{"compound": "OH- and H-passivated Ge(100)-2×1 (one of each per dimer, OH lining one side of the row and H the other)", "system": "surface Ge atom (bonded to O and 2 Ge, and to F of the adsorbate; 1.7 Å below the adsorbate-free surface's top heavy atom) beside reacted XeF2 (split into Xe (with no bond to the surface) and 2 × F (on Ge)), coverage 0.78 × 10¹⁴ cm⁻²", "method": "HSE06 ΔSCF on r²SCAN+rVV10 geometries", "remark": "its lab check passed, but had no case like this; a 3p hole stands in for the 3d one; other products may be lower", "Ge 3d5/2 binding energy (referenced to the vacuum level of the adsorbate-free surface, calibrated to one measured line) [eV]": 35.31, "EB(Ge 3d5/2) − EB(substrate Ge 3d5/2) [eV]": 1.36}